With DFT-PBEsol, we obtain for Zn5SeTe4 (11-20) [#160] (d_slab = 8.5 Å) an ionization potential of 5.27 eV. Calculations on the (11-20) surface of GeSi3 [R3m] (7.8 Å film, hydrogen-capped) with PW91 yield an ionization potential of 4.74 eV. Calculations on a sheet of BiSbS3 with PBE+D3 yield an ionization potential of 5.92 eV. Calculations on a (11-20)-oriented surface of silver tantalate (AgTaO3) [#167] (d_slab = 8.2 Å) with DFT-PBEsol yield an ionization potential of 5.88 eV. Calculations on the (11-20) surface of Hg2SSe [P3m1] (8.7 Å film) with PBEsol+D3 yield an ionization potential of 5.69 eV. Calculations on the (100) surface of ZrO2 [Pca21] (7.9 Å film) with DFT-PBEsol yield an ionization potential of 7.34 eV. Calculations on β-plumbous fluoride (111) (d_slab = 10.4 Å) with HSE06@PBE yield an ionization potential of 7.90 eV. With DFT-PBEsol, we obtain for BSbO4 (100) [#82] (d_slab = 9.6 Å) an ionization potential of 6.60 eV. Calculations on a sheet of WMoS4 with LAK yield an ionization potential of 6.06 eV. Experimentally, the (110) surface of InAs (F-43m) has an ionisation energy of 5.37 eV (single crystal, (110) face, 1x1 surface). Calculations on zinc blende indium monoarsenide (110) [#216] (d_slab = 13.1 Å) with DFT (LDA) yield an ionization potential of 4.95 eV. With rSCAN, we obtain for a (10-10)-oriented surface of lithium gallium disulfide (LiGaS2) [#164] (d_slab = 18.3 Å) an ionization potential of 6.67 eV. Calculations on Pb2SnSSe2 (11-20) [#156] (d_slab = 4.3 Å) with DFT-PBE yield an ionization potential of 4.68 eV. Experimentally, TiO2 (anatase, I41/amd) has an ionisation energy of 7.3 eV (valence band maximum relative to vacuum). Calculations on baddeleyite-type titanium(IV) oxide (010) [#14] (d_slab = 4.9 Å) with RPBE yield an ionization potential of 6.30 eV. Calculations on a sheet of BiSbSe3 [R3m] (2 layers) with DFT (r2SCAN) (remark: doubtful) yield an ionization potential of 5.44 eV. With DFT-PBEsol, we obtain for a neutral S-on-W antisite (SW) in a sheet of tungsten(IV) sulfide (WS2) (36-atom supercell) an ionization potential of 5.26 eV. Measurements on SiO2 (amorphous) find an ionisation energy of 9.4 eV. Calculations on α-quartz silicon(IV) oxide (0001) [#154] (d_slab = 12.7 Å) with DFT (r2SCAN) yield an ionization potential of 8.71 eV.